DFT results

1. I4O12Sn (P-1), substitutional Cl impurity at the O site, 2i site at (0.27, 0.14, 0.55), in equilibrium with the host's decomposition products: r2SCAN+rVV10 with HSE06 band edges formation energy with Fermi level at valence band top (charge +1) -0.04 eV, formation energy with Fermi level at valence band top (charge 0) 2.82 eV, formation energy with Fermi level at valence band top (charge -1) 5.09 eV
2. HfZrO4 (Pc), Mg on Hf's site next to Si on Hf's site, an ordered alloy: DFT-HSE06 binding energy (positive if they attract) (Mg_Hf(-2) + Si_Hf(0) → Mg_Hf–Si_Hf(-2)) 0.62 eV
3. F3FeNa (Cmcm), (130) face, terminated by NaF over 2 F: r2SCAN+U empty surface states below conduction bottom 0.34 eV, tensile surface stress averaged over directions 1.0 N/m
4. NiO6ScSr3 (C2/c), (11-1) face, terminated by 2 Sr over O: r2SCAN+U outer atoms move out from slab middle (Sr) -0.19 Å
5. Ba2BiO6Sc (Fm-3m), (100) face, terminated by BiScO4 over Ba2O2, from the bulk band edges: DFT-HSE06 electron affinity 3.01 eV
6. NaPZn (P4/nmm), substitutional Pm impurity at the Na site: r2SCAN with HSE06 band edges (remark: further charges may be stable) unpaired electrons outside 4f shells (charge +2) 0.00, unpaired electrons outside 4f shells (charge +1) 1, unpaired electrons outside 4f shells (charge 0) 2
7. Ag2SnSeS2 (Cmc21), Sb on Sn's site, in the growth that favours it most: r2SCAN+rVV10 with HSE06 band edges formation energy with Fermi level in mid gap 0.63 eV
8. Bi3LaSe6 (P2_1/m), Se vacancy, 2e site at (0.57, 0.25, 0.4), most favorable growth conditions for the defect: r2SCAN+rVV10 with HSE06 band edges (remark: further charges may be stable) formation energy with Fermi level in mid gap 1.26 eV
9. BiGe4Te5 (Immm), (011) surface, ending in half a plane of Te over Ge, Te and Ge: r2SCAN+rVV10 work function 4.51 eV
10. CuAlSnSe4 (I-4), Co on Sn's site: r2SCAN+rVV10 with HSE06 band edges zero phonon line (electron capture at charge 0) 1.06 eV, relaxation energy (electron capture at charge 0) 0.06 eV, emission peak if radiative (electron capture at charge 0) 1.00 eV, emission width at 300 K (electron capture at charge 0) 0.13 eV
11. Mg2O7V2 (P-1), substitutional Si impurity at the vanadium site, on the 2i (0.36, 0.29, 0.86) site: r2SCAN with HSE06 band edges zero phonon line (electron capture at charge 0) 2.56 eV, relaxation energy (electron capture at charge 0) 1.05 eV, mean phonon energy (electron capture at charge 0) 66 meV, lower bound on the Huang Rhys factor (electron capture at charge 0) 15.9, classical barrier to nonradiative capture (electron capture at charge 0) 0.53 eV, emission peak if radiative (electron capture at charge 0) 1.50 eV
12. hollandite-type AgMn4O8, (110) face, terminated by a half layer of Ag over O: DFT-r2SCAN work function 5.71 eV
13. double perovskite Ca2InNbO6, (10-1) face, terminated by O over O, O and Ca, from the bulk band edges: DFT-HSE06 ionization potential 7.42 eV
14. InLaO (P4/nmm), (001) face, terminated by In over In: DFT-r2SCAN work function 4.05 eV
15. BaF6Ge (R-3m), F vacancy: DD-RSH-CAM transition level above valence band (+1/0) 8.74 eV, transition level below conduction band (+1/0) 4.15 eV, transition level above valence band (0/-1) 8.96 eV, transition level below conduction band (0/-1) 3.93 eV
16. O8Sr6Zr (Fm-3m), (100) face, terminated by O over Sr4O2, from the bulk band edges: DFT-r2SCAN electron affinity -0.10 eV